Calculated properties

| Crystal | Symmetry | System | Theory | Remark | Result | measured |
|---|---|---|---|---|---|---|
| Mn3B4 | Immm, No. 71 | (100) biaxial strain, ε∥ = -2.4%, ε⊥ = 0 | DFT-r2SCAN | - | electronic density of states near the Fermi level (within about 0.2 eV) 0.347 states/eV per atom; spin polarization near EF 3.16 %; largest local spin magnetic moment μ_spin 2.244 μB | unstrained Mn3B4 (orthorhombic, Immm): ordered moment = 0.44 μB (for Mn, 4.2 K, Mn II site) |
| Co2Pd2GeSi | P4mm, No. 99 | - | WC | - | electronic density of states near the Fermi level (within about 0.2 eV) 1.240 states/eV per atom; spin polarization near EF -64.96 %; largest local spin magnetic moment μ_spin 0.814 μB | - |
| La2Co4MgZn | Amm2, No. 38 | cell parameters taken from Sc2Co4MgZn | DFT-HSE06 | - | electronic density of states near the Fermi level (within about 0.2 eV) 0.391 states/eV per atom | - |
| Nb4Co | Ibam, No. 72 | cell parameters taken from Zr4Co | DFT-r2SCAN | - | electronic density of states near the Fermi level (within about 0.2 eV) 1.335 states/eV per atom | - |
| CrTe2 | Pnnm, No. 58 | +1% biaxial strain parallel to (001) | DFT-PBEsol | not the ground state | electronic density of states near the Fermi level (within about 0.2 eV) 0.551 states/eV per atom; largest local spin magnetic moment μ_spin 2.340 μB; strain energy 2.144 meV per atom; ⟨σ∥⟩ (tension positive) 1.490 GPa | - |
| Cd4SnSTe4 | R-3m, No. 166 | cell parameters taken from Pb4SnSTe4 | DFT-PBEsol | - | electronic density of states near the Fermi level (within about 0.2 eV) 0.200 states/eV per atom | - |
| KCd4Bi3 | P4/mmm, No. 123 | - | DFT-PBEsol | - | electronic density of states near the Fermi level (within about 0.2 eV) 0.221 states/eV per atom; G_VRH 2.51 GPa; VRH-averaged elastic modulus E 7.31 GPa; second-order elastic constant C11 35.86 GPa; second-order elastic constant C12 23.03 GPa; second-order elastic constant C13 26.46 GPa | - |
| AlGa3AsSb3 | P3m1 | -1% biaxial strain in the (0001) plane | DFT-r2SCAN | - | electronic density of states near the Fermi level (within about 0.2 eV) 0.022 states/eV per atom; strain energy 2.477 meV per atom; ⟨σ∥⟩ (tension positive) -1.399 GPa | - |